Simulation summary

[hybrid DFT (HSE06)] As3Ca2PSn2 (space group C2): calculated energy gap = 1.4 eV
[DFT (r2SCAN)] CsGeS5Ta (space group P-1): density = 4.12 g/cm³, energy above the lowest-energy combination of other phases = -14 meV atom⁻¹, cohesive energy per atom = 4.41 eV atom⁻¹ [expt.: density 4.363 g/cm³ (triclinic, calculated from X-ray cell)]
[derived from HSE06, and from the study of a defect (r2SCAN, against HSE06's band edges)] cubic diamond (C), B_C: depth of the dopant acceptor level from the nearest band edge = 0.28 eV
[DFT (r2SCAN)] CdCuGaS3 (space group Cm), neutral Va_S: vacancy-induced change in total magnetic moment = 0.00 μ_B
[DFT (r2SCAN)] CaClO2Sc (space group C2/m), (001) surface plane: ionization energy = 6.8 eV
[hybrid DFT (HSE06)] Ba24GeO72Pt3Ti20 (space group P3m1): calculated energy gap = 3.5 eV
[r2SCAN+rVV10] BeO2Zn (space group I-42d): interband spacing to the next-higher band at the electron band edge = 2.92 eV, smallest energy separation to the next band among states near the valence band maximum = 0.14 eV, minimum eigenvalue of the hole effective-mass tensor = 1.49 m0, effective hole mass mh* along the direction of largest mass = 2.24 m0, energy separation between the VBM and the opposite-spin valence band edge = 0.00 eV, energy separation between the highest and second-highest valence bands at the VBM k-point = 0.21 eV
[r2SCAN+rVV10] SnGe2Si (space group I-42d), (116) surface: surface energy per unit area = 1.1 J/m2
[DFT (r2SCAN)] O9ScV3 (space group C2/c), (111) surface plane (remark: may be polar): surface energy per unit area = 0.7 J/m2
[DFT (r2SCAN)] Ag4La2Pd3 (space group Cmcm), (001) surface plane: work function = 4.2 eV
[hybrid DFT (HSE06)] GeNb2O6 (space group C2/c): volume = 13 Å³/atom
[DFT (r2SCAN)] B2BaGa2O7 (space group Cmcm): total magnetic moment per atom = 0.0 μB per atom
[DFT (r2SCAN)] BeN4Si2Zn (space group I-4): lowest antisite pair formation energy = -0.16 eV
[DFT (r2SCAN)] CuPr2S (space group Pnma), nonmagnetic calculation: volume = 25 Å³/atom
[DFT (r2SCAN)] GaN4PZn2 (space group I-4): calculated energy gap = 2.9 eV
[DFT (r2SCAN)] GdHg2Sn (space group Fm-3m): total magnetic moment per atom = 0.0 μB per atom
[DFT (r2SCAN)] AlHfNTi2 (space group Cmcm): density = 7.10 g/cm³, energy above the lowest-energy combination of other phases = -1 meV atom⁻¹, cohesive energy per atom = 5.90 eV atom⁻¹, Fermi-level density of states = 0.45 per eV per atom
[r2SCAN+rVV10] AsSc3Te3 (space group Pm-3m): calculated energy gap = 0.0 eV
[DFT (r2SCAN)] La2O4Zn (space group Pnma), Co_i (remark: with the framework broken): binding energy of a single interstitial Co atom = -2.13 eV
[DFT (r2SCAN)] AgGa3Mg2 (space group Pmm2): density = 5.60 g/cm³, energy above the lowest-energy combination of other phases = 37 meV atom⁻¹, cohesive energy per atom = 2.59 eV atom⁻¹, Fermi-level density of states = 0.31 per eV per atom
[DFT (r2SCAN)] B4Mn2W (space group Immm): maximum on-site magnetic moment = 2.16 μ_B, Js = 0.82 T, magnitude of the spin polarisation of the Fermi-level density of states = 29 %, ferromagnetic stabilization energy relative to the lowest competing magnetic order = 19 meV per magnetic atom
[hybrid DFT (HSE06)] zinc-blende AlP: total magnetic moment per atom = 0.0 μB per atom
[r2SCAN+rVV10] Hg4In2MnTe8 (space group I-4m2), face: (0 0 1): area-averaged γ of the equilibrium crystal shape (ECS) = 0.32 J/m2, percentage of total facet area from the dominant form in the equilibrium morphology = 67 %, equilibrium morphology flatness = 1.01, particle elongation (Gibbs–Wulff construction) = 1, particle sphericity from the Wulff construction = 0.90, E_f of a 5 nm nanoparticle = -0.224 eV atom⁻¹
[DFT (r2SCAN)] Ca7FeO48Pt24 (space group Cmmm) (remark: the magnetic order is undecided): total magnetic moment per atom = 0.1 μB per atom